When tetragonal NbSr2O4 [I4/mmm] is calculated with r2SCAN, the density ρ is 5.404 g/cm3, the mean NN distance is 2.142 Å, the length of lattice vector a is 4.011 Å, the lattice constant c is 12.69 Å and the mean distance between the strontium site and the 9 closest atoms is 2.747 Å.
We ran HSE06 on cubic IrAgCs2Cl6 [Fm-3m] and found that its density ρ is 4.728 g/cm3, its mean NN distance is 2.668 Å, its length of lattice vector a is 10.30 Å and its mean distance between the silver site and the 6 closest atoms is 2.780 Å.
We ran r2SCAN on cubic CuInYMg [F-43m] and found that its density ρ is 5.746 g/cm3, its mean NN distance is 3.013 Å, its length of lattice vector a is 6.959 Å and its mean distance between the indium site and the 8 closest atoms is 3.013 Å.
When cubic NbZr3O8 [P-43m] is calculated with r2SCAN, the density ρ is 6.181 g/cm3, the mean NN distance is 2.063 Å, the length of lattice vector a is 5.103 Å and the mean distance between the niobium site and the 4 closest atoms is 1.967 Å.
When tetragonal Ca3PIBr2 [P4/mmm] is calculated with r2SCAN, the density ρ is 3.404 g/cm3, the mean NN distance is 2.931 Å, the length of lattice vector a is 6.054 Å, the lattice constant c is 5.830 Å and the mean distance between the phosphorus site and the 6 closest atoms is 2.990 Å.
We ran r2SCAN on hexagonal InZn2N [P63/mmc] and found that its density ρ is 7.049 g/cm3, its mean NN distance is 2.347 Å, its length of lattice vector a is 3.184 Å, its lattice constant c is 13.93 Å and its mean distance between the zinc site and the 3 closest atoms is 2.107 Å.
We ran PBEsol on LaYMn2Co2Sb4 [C222] and found that its density ρ is 7.764 g/cm3, its mean NN distance is 2.673 Å, its length of lattice vector a is 6.055 Å, its lattice parameter b is 10.99 Å, its lattice constant c is 6.059 Å and its mean distance between the antimony site and the 4 closest atoms is 2.507 Å.
We ran PBEsol on rhombohedral AuIn4Sb5 [R3m] and found that its density ρ is 6.323 g/cm3, its mean NN distance is 2.774 Å, its length of lattice vector a is 4.573 Å, its lattice constant c is 55.03 Å and its mean distance between the gold site and the 4 closest atoms is 2.683 Å.